DFT results

r2SCAN predicts that a Ga atom (neighbours O at 1.78, 1.84 and 1.91 Å; H at 1.67 Å; nearest metal Zn at 2.90 Å; 1.67 Å from the defect) at an O vacancy holding one H (charge -1; as H on metal; the missing O was bonded to 2 Ga and 2 Zn; nearest metals Zn at 1.9 Å, Ga at 2.1 Å, Ga at 2.1 Å, Zn at 2.2 Å and Zn at 3.2 Å) in non-crystalline Ga-Zn oxide of metal composition Ga:Zn = 1:1 (remark: such values missed their lab check; a learned potential made the glass; metals trap two of the electrons, and in HSE06 such forms are almost never as stable as charge +1; the sign means little, as η is near 1) has a quadrupole coupling C_Q of ⁷¹Ga of 21.8 MHz and a field-gradient asymmetry η of 0.99.

a collision-limit estimate on ωB97M(2)//PBE0-D3(BJ) predicts that the gas-phase reaction AlCl3(SMe2) → AlCl3 + Me2S (remark: not checked against measurements) has a log10 of an upper bound on the high-pressure rate constant in s⁻¹ (200 °C) of 4.6, a log10 of an upper bound on the high-pressure rate constant in s⁻¹ (300 °C) of 7.0 and a log10 of an upper bound on the high-pressure rate constant in s⁻¹ (400 °C) of 8.6.

PBEsol on r²SCAN geometries predicts that a magnesium-on-nickel substitution in NiAl (space group #221) (Δμ<sub>i</sub> ≤ 0 and vacancy E<sub>f</sub> ≥ 0 as the only bounds on the rich limits, no limits from other compounds) (remark: not checked against measurements) has a solution energy (Ni-rich, Mg from bulk Mg) of 2.16 eV and a solution energy (Al-rich, Mg from bulk Mg) of 1.04 eV.

LDA gives perovskite SrTiO3 ((001) film clamped to the lattice of SrIrO3, space group Ima2, pseudocubic axes a ≤ b) (remark: the same calculation in PBEsol on the r2SCAN+rVV10 structure missed its lab check; its symmetry isn't settled) an optical permittivity along a of 6.10, an optical permittivity along b of 6.10 and an optical permittivity along c of 6.29.

HSE06 gives chlorine interstitial migration in diamond-cubic Ge (space group #227) (path: the lowest for long-range travel, charge +1) (remark: a rival form or path lies close; the same calculation in r2SCAN missed its lab check) a lowest principal value of the saddle's elastic dipole less the ground state's orientation average (positive if it expands the crystal) of -2.3 eV, a middle principal value of the saddle's elastic dipole less the ground state's orientation average (positive if it expands the crystal) of -2.3 eV and a highest principal value of the saddle's elastic dipole less the ground state's orientation average (positive if it expands the crystal) of 9.1 eV.

LAK on r²SCAN geometries predicts that an O atom (bonded to 3 In and 1 Ga; 2.95 Å from the defect) at an O vacancy (charge +2; the missing O was bonded to 2 In and 1 Ga; nearest metals Ga at 1.8 Å, In at 2.5 Å, In at 2.6 Å, In at 2.9 Å and In at 3.4 Å) in non-crystalline In-Ga oxide of metal composition In:Ga = 2:1 (remark: such values missed their lab check; a learned potential made the glass; includes a lasting rearrangement of the glass) has a quadrupole coupling C_Q of ¹⁷O of 1.88 MHz.

transition-state theory on optB88-vdW//r²SCAN+rVV10 gives the reaction Hacac → acac* + H* (by O-H scission; Hacac = acetylacetone (enol)) on amorphous Ta2O5 with 4.7 OH per nm² (1.27 nm² cell, gas at 10 Pa) (remark: r2SCAN+rVV10 missed its lab check on sticking probabilities; one patch of a glass that a learned potential made; the slab has a lower form; with estimated vibrations) a log10 of the rate constant of the reaction from the adsorbed state in s⁻¹ (250 °C) of 11.1.

HSE06-D3(BJ)//r²SCAN+rVV10 gives a neutral O atom on C's site in 4H-SiC(000-1):H surface (0.98 nm² surface cell) (remark: r2SCAN+rVV10 missed its lab check; includes a rearrangement of the surface) a segregation energy from the fifth atomic layer to the third atomic layer (negative if favourable) of 0.13 eV.

optB88-vdW on rev-vdW-DF2 geometries predicts that an ordered monolayer of the thiol C4H10S (R-SH → RS* + ½ H2, R = butyl) on unmodified copper (111) (packing density 4.55 molecules/nm², 1 per supercell) (remark: this kind of calculation missed its lab check; without the metal adatoms that real thiolates bind; such changes were mostly too negative; noisy by about 0.05 eV) has a change in work function on coating of -1.10 eV.

PBEsol on r²SCAN geometries predicts that an interstitial Ga in porous organosilicate glass (SiCOH) (methyl:Si ratio 2:3) (mean over the most stable site of each cell) (remark: not checked against measurements; the glass is a bond-switching model) has a transition level above valence band (+1/0) of 4.06 eV.

detailed balance with unit sticking on r²SCAN+rVV10//rev-vdW-DF2 predicts that Al(CH<sub>3</sub>)ClF adspecies on the Al termination of Al<sub>3</sub>Ti(110) (remark: the same calculation in rev-vdW-DF2 missed its lab check on binding energies) has a log10 of the desorption rate constant in s⁻¹ (200 °C) of -3.1, a log10 of the desorption rate constant in s⁻¹ (300 °C) of 0.5 and a log10 of the desorption rate constant in s⁻¹ (400 °C) of 2.9.

RPBE gives the silicon–vacancy pair (V<sub>Ta</sub>–Si<sub>Ta</sub>) in body-centered cubic Ta (in the lowest-energy configuration along its migration path) (remark: a rival form or path lies close; the same calculation in PBEsol missed its lab check) a lowest principal value of the elastic dipole (positive if it expands the crystal) of -16.5 eV, a middle principal value of the elastic dipole (positive if it expands the crystal) of -16.5 eV and a highest principal value of the elastic dipole (positive if it expands the crystal) of -15.9 eV.

transition-state theory on HSE06-D3(BJ)//r²SCAN+rVV10 gives the reaction Cl* + GeH4 → H* + GeH3Cl on Cl-capped silicon (100)-(2×1) surface, one Cl on each atom of the dimers (10 Pa gas pressure, 1.18 nm² cell) (remark: r2SCAN+rVV10 missed its lab check on sticking probabilities) a log10 of the net rate per site in s⁻¹, ignoring competing reactions (150 °C) of -15.7, a log10 of the net rate per site in s⁻¹, ignoring competing reactions (250 °C) of -12.4, a log10 of the net rate per site in s⁻¹, ignoring competing reactions (350 °C) of -10.1 and a log10 of the net rate per site in s⁻¹, ignoring competing reactions (450 °C) of -8.4.

TASK on r²SCAN geometries predicts that tetragonal SnO<sub>2</sub> (P42/mnm) with 4.17% of the Sn atoms replaced by P (1.1×10²¹ cm⁻³) (periodically repeated neutral dopants, lattice constants fixed at the undoped r2SCAN values, no SOC) (remark: not checked against measurements) has a shift on doping of the lowest level into which the valence band edge splits of -0.297 eV, a spectral weight of the lowest level into which the valence band edge splits of 11 %, a shift on doping of the second-lowest level into which the valence band edge splits of 0.122 eV and a spectral weight of the second-lowest level into which the valence band edge splits of 84 %.

r²SCAN+rVV10 gives a surface Ru atom (bonded to H and 9 Ru, and to Si of the adsorbate; 0.1 Å above the adsorbate-free surface's top heavy atom; one of 3 alike) beside reacted SiH3Cl (split into ClSi (on Ru) and 3 × H (on Ru)) on Ru(0001) (clean surface) (at a coverage of 0.99/nm²) (remark: other products may be lower) a bond length Ru-H of 1.79 Å, a shortest bond length Ru-Ru of 2.62 Å, a longest bond length Ru-Ru of 2.83 Å and a bond length Ru-Si (to the adsorbate) of 2.34 Å.

r2SCAN gives an In atom (bonded to 5 O and 1 H; to 6 O without the defect; 2.04 Å from the defect) at an O vacancy holding one H (charge +1; as H on metal; the missing O was bonded to 3 In; nearest metals In at 1.9 Å, In at 2.2 Å, In at 2.3 Å, Ga at 2.9 Å and Ga at 3.5 Å) in amorphous InGaZnO4 (cooled at 3 K/ps) (remark: such values missed their lab check, which had only other elements; a learned potential made the glass) a quadrupole coupling C_Q of ¹¹⁵In of 217 MHz and a field-gradient asymmetry η of 0.12.

r²SCAN+rVV10 gives P42/nmc tetragonal Hf<sub>0.25</sub>Zr<sub>0.75</sub>O<sub>2</sub>, Ca on 3.12% of cation sites, compensating O vacancies on 1.56% of O sites (stress-free, Zr<sub>24</sub>Hf<sub>7</sub>CaO<sub>63</sub> SQS supercell, one configuration) (remark: not checked against measurements) a Hill bulk modulus of 190 GPa and a Hill shear modulus of 73 GPa.

transition-state theory on r²SCAN-D4//PBE0-D3(BJ) predicts that the gas-phase reaction GeH4 + NH3 → GeH3(NH2) + H2 (remark: not checked against measurements; the barrier from the reactants' complex may be much higher) has a log10 of the rate per molecule in s⁻¹ under 100 Pa of the co-reactant (200 °C) of -18.4, a log10 of the rate per molecule in s⁻¹ under 100 Pa of the co-reactant (300 °C) of -14.5 and a log10 of the rate per molecule in s⁻¹ under 100 Pa of the co-reactant (400 °C) of -11.7.

rev-vdW-DF2 predicts that *AlClF → *AlF + *Cl on the Al/Rh-terminated RhAl(110) facet (remark: this method puts whole depositions too far uphill) has a reaction energy (each species adsorbed separately) of 0.03 eV.

HSE06 ΔSCF on r²SCAN geometries predicts that an O atom (neighbours Ga at 1.94 Å (which has 5 O), Ga at 1.95 Å (5 O), Ga at 2.15 Å (5 O), In at 2.18 Å (5 O); 2.49 Å from the defect) at an O vacancy (charge 0; the missing O was bonded to 1 In and 2 Ga; nearest metals Ga at 1.5 Å, Ga at 1.5 Å, In at 2.3 Å, Ga at 2.7 Å and Ga at 3.5 Å) in a-In–Ga–Zn–O with cation ratio In:Ga:Zn = 2:3:1 (remark: not checked against measurements; a learned potential made the glass) has a core-level O 1s binding-energy shift (relative to its element's mean in the defect-free film) of 0.19 eV.

B2GP-PLYP-D3(BJ)//ωB97X-D3(BJ) predicts that the dissociative (e,2e) reaction of gas-phase SnF<sub>3</sub>(NH<sub>2</sub>) leading to neutral SnF<sub>2</sub>(NH<sub>2</sub>) and the F⁺ ion (remark: not checked against measurements) has a thermochemical threshold energy at 0 K of 21.97 eV.

PBE0-D3(BJ) gives gaseous BiMe2(tBu) a dipole moment of 0.19 D, a HOMO energy of -6.23 eV, a theoretical HOMO-LUMO gap of 5.98 eV, a zero-point energy of 504.8 kJ/mol, a standard entropy at 298 K of 452 J/(mol K) and a harmonic wavenumber of the strongest infrared band of 3004 cm-1.

PBE0-D3(BJ) predicts that gaseous ZnFCl has a Zn-F distance (centre to ligand) of 1.726 Å, a Zn-Cl distance (centre to ligand) of 2.055 Å, an intrinsic atomic orbital charge on the central Zn of 1.44 e and a Bader charge on the central Zn of 1.24 e.

r²SCAN + spin-orbit coupling predicts that L12 ZrRh3 (space group Pm-3m) (remark: not checked against measurements) has an electron-phonon coupling constant λ of 0.414, a transport electron-phonon coupling constant λ_tr of 0.411 and a logarithmic average phonon energy ω_log of 18.5 meV.